| compound | case | method | remark | ⁷¹Ga quadrupole coupling constant (C_Q) [MHz] |
|---|---|---|---|---|
| amorphous InGaZnO4 | Ga atom (bonded to 5 O; 3.37 Å from the defect) at an O vacancy (charge +2; the missing O was bonded to 2 In and 1 Zn; nearest metals Zn at 2.1 Å, In at 2.2 Å, In at 2.4 Å, Ga at 3.1 Å and Ga at 3.4 Å) | HSE06 on r2SCAN geometries | such values missed their lab check; a learned potential made the glass; the sign means little, as η is near 1 | -10.7 |